formula, symmetry, case, functional, remark, result
TiHfCN(11-20) slab, R3m, 6.3 Å thick, DFT (PBEsol), doubtful, density of states within about 0.2 eV of the Fermi level 0.412 states/eV per atom
LaCo2Ge (lanthanum cobalt germanide), R-3m, "(11-20)-oriented surface, 8.1 Å thick", DFT-LDA, -, density of states within about 0.2 eV of the Fermi level 1.053 states/eV per atom
CoAg intermetallic, R-3m, "(11-20)-oriented surface, 9.5 Å thick", DFT (PBEsol), -, density of states within about 0.2 eV of the Fermi level 1.191 states/eV per atom; spin polarisation near the Fermi level -71.86 %; largest spin moment on one atom 1.888 μB
MnFeNi2 intermetallic, I-4m2, "(100)-oriented surface, 7.0 Å thick", DFT (PBE), not the ground state, density of states within about 0.2 eV of the Fermi level 1.096 states/eV per atom; spin polarisation near the Fermi level -34.36 %; largest spin moment on one atom 3.927 μB